Calculated properties

crystal	functional	As-F distance to the leaving ligand in the reactant [Å]	total Wiberg-Mayer bond order to the leaving ligand	relaxed force constant of the bond that breaks [N/m]	Bader charge on the leaving ligand in the reactant [e]	electronic dissociation energy to unrelaxed fragments [kJ/mol]
gas-phase reaction AsFCl2 → AsCl2 + F	PBE0-D3(BJ)	1.729	0.70	413	-0.68	432